Calculated properties

PET-MAD-S 1.6 (machine-learned potential) predicts that BaSrNCl (R3m) has a direction-averaged lattice contribution to the thermal conductivity at room temperature of 2.228 W/m·K, a lattice thermal conductivity perpendicular to the c axis at room temperature of 2.663 W/m·K, a c-axis component of the lattice thermal conductivity tensor at room temperature of 1.358 W/m·K and a κl,avg (300 K, no isotope scattering) of 2.240 W/m·K.
HISS gives Mo4SnPN2 (P-6m2) a near-Fermi-level density of states (DOS, window half-width ≈ 0.2 eV) of 0.261 states/eV per atom.
r²SCAN gives Ag3NbSeTe3 (R3m) a static εr of 7.0.
HSE predicts that Sr3MgCo2O6 (C2) (remark: not the ground state) has a largest on-site spin moment of 2.535 μB and a mixing energy relative to SrMgO2 and SrCoO2 in the P3121 structure of -4.024 meV atom⁻¹.
PBEsol+U gives BeCd3Te4 (P3m1) a calculated direct gap Eg,dir of 0.867 eV.
GGA-PBEsol predicts that In4N3Sb (P3m1) has a softest optical mode frequency at q = 0 (negative if unstable) of 16.22 1/cm.
HSE predicts that LaHgAsO (P4/nmm) has a calculated direct gap Eg,dir of 0.846 eV.
HSE gives Tl2CdZnF6 (P4/mmm) (external pressure of 2 GPa) a calculated Eg of 5.08 eV.
GGA-PBEsol predicts that V2W2C3 (Imm2) has a bulk modulus B0 of 315 GPa.
r2SCAN+rVV10 gives Mn3B4 (Immm) a near-Fermi-level density of states (DOS, window half-width ≈ 0.4 eV) of 0.304 states/eV per atom, a spin polarisation near the Fermi level of 2.75 % and a largest on-site spin moment of 2.503 μB. Measurements on it find an ordered moment of 0.44 μB (powder, for Mn, Mn at 4(g) site, neutron diffraction).
GGA-PBEsol predicts that SrPt4In (F-43m) has a room-temperature resistivity of 29.7 μΩ cm.
HSE gives NaGaTe2 (I4/mcm) a calculated Eg of 0.92 eV.